1. cubic molybdenum (Mo) (No. 229), Cr randomly substituted for Mo, c = 25.0/100 per lattice site, FM starting guess: GGA-PBEsol (remark: from only two cells) typical Cr–Cr nearest-neighbor distance 2.57 Å, typical shortest Cr–Mo distance for each Cr atom 2.58 Å, typical Mo–Mo nearest-neighbor distance 2.62 Å